In3AlP2N2 [Cmm2, #35]; PET-OMAD-S (machine-learned potential); formation energy from the elements -0.17 eV per atom
AgGaS2 (silver gallium sulfide) [R-3m, #166]; r2SCAN; formation energy from the elements -0.50 eV per atom [lab value: AgGaS2 (I-42d): formation enthalpy = -302.8 kJ/mol (298 K, EMF)]